A 2D slab of Bi2SSeI2 (space group Pm) (layer count 1) was studied in HSE06+D3, where its calculated minimum direct energy gap equals 2.797 eV and its harmonic mean of the directional hole effective masses equals 0.856 mₑ.
A sheet of SnInS2Br (space group P21/m) (2 layers) was studied in r²SCAN+rVV10, where its calculated minimum direct energy gap equals 1.853 eV.